Simulation summary

When the reaction [C5H7O2]* + MoCl5 → Cl* + [C5H7O2]MoCl4* at a full inhibitor layer of acetylacetone (enol) (bound by Hacac + OH* → C5H7O2* + H2O; 3.3 per nm²), less one molecule per cell, on a-HfO$_2$ with an OH site density of 6.7 sites/nm² (cell footprint 1.19 nm²) is calculated with r2SCAN+rVV10 (remark: its electronic state is in doubt; one patch of a glass that a learned potential made), the q$_{Bader}$ of the reacting Hf atom at the transition state is 2.70 e, the q$_{Bader}$ of the reacting O atom at the transition state is -1.16 e, the q$_{Bader}$ of the reacting Mo atom at the transition state is 2.10 e and the q$_{Bader}$ of the reacting Cl atom at the transition state is -0.75 e.